Computed values

GaAl2B3N6 in P3m1, #156, +3% shear strain between [11-20] and [1-100] | HSE03 | calculated min. direct gap 4.790 eV
ordered GaTe0.5Se0.5 in P-6m2, #187 | r²SCAN+D3(BJ) | reciprocal of the direction-averaged inverse hole effective mass 0.173 mₑ